Calculated properties

[optPBE-vdW] Li2PbGeTe3Se (No. 8): heat of formation = -0.56 eV per atom
[vdW-DF-cx] Ba4SbTe2Cl (No. 139): heat of formation = -1.89 eV per atom